Computed values

Q: What does LDA give for Co2AgAl (P4/mmm)?
A: The volume is 12.1 Å³/atom.

Task: estimate the MACE-MPA-0 (machine-learned potential) result for monoclinic CrTi$_{2}$HfC$_{2}$N$_{2}$ (#8) (superlattice with a 2 + 2 repeat).
Answer: formation energy -1.06 eV/atom